the reaction TiCpCl3(g) + 7 SiH3Cl(g) → TiSi2(s) + 5 SiCl2(g) + 5/2 C2H2(g) + 21/2 H2(g) was studied in rev-vdW-DF2 (remark: this method missed its lab check, putting depositions too far uphill), where its reaction energy (electronic) equals 12.33 eV, its Gibbs free energy change at 200 °C for gaseous reactants and products each at 1 bar equals 5.26 eV, its Gibbs free energy change at 300 °C for gaseous reactants and products each at 1 bar equals 3.96 eV and its Gibbs free energy change at 400 °C for gaseous reactants and products each at 1 bar equals 2.65 eV.